First-principles data

clean (110)-oriented In₀.₅Ga₀.₅As surface, surface In atom (bonded to 3 As, and to 2 F of the adsorbate; 2.4 Å below the adsorbate-free surface's top heavy atom) beside reacted ClF3 (split into Cl (on As and In), F (on Ga), F (on In) and F (on Ga and In)), at a coverage of 0.69/nm²; r²SCAN ΔSCF on r²SCAN+rVV10 geometries (remark: its lab check passed, but had no case like this; the alloy is an ordered stand-in; other products may be lower); core-level In 3d5/2 binding-energy shift (relative to the substrate's own line): 0.23 eV; initial-state part of the In 3d5/2 shift (relative to the substrate's own line): -0.14 eV; final-state (screening) part of the In 3d5/2 shift (relative to the substrate's own line): 0.37 eV
Si0.5Ge0.5(100)-(2×1), with one H on each dimer atom, In atom (in Cl3In; bonded to 3 Cl, and to Ge of the surface) of reacted InCl3 (inserted into a surface Ge-Si bond), coverage 0.82 per nm²; r²SCAN ΔSCF on r²SCAN+rVV10 geometries (remark: not checked against measurements; one random arrangement of the alloy; other products may be lower); core-level In 3d5/2 binding-energy shift (relative to In bonded to 3 Cl in gaseous InCl3): -3.70 eV; initial-state part of the In 3d5/2 shift (relative to In bonded to 3 Cl in gaseous InCl3): -1.58 eV; final-state (screening) part of the In 3d5/2 shift (relative to In bonded to 3 Cl in gaseous InCl3): -2.12 eV